DFT results

PdMgCa (space group Pnma, orthorhombic) by r2SCAN => ρλ product along the least favorable axis 19.6 ×10⁻¹⁶ Ω m²
Sn2Zn3La3 (space group Cmcm, orthorhombic) by r2SCAN => ρλ product along the least favorable axis 57.1 ×10⁻¹⁶ Ω m²
Bi3Pd2Sr3 (space group Cmcm, orthorhombic) by r2SCAN+rVV10 => ρλ product along the least favorable axis 57.6 ×10⁻¹⁶ Ω m²
Rh4IrZn (space group Pmmm) by r2SCAN => ρλ product along the least favorable axis 7.90 ×10⁻¹⁶ Ω m²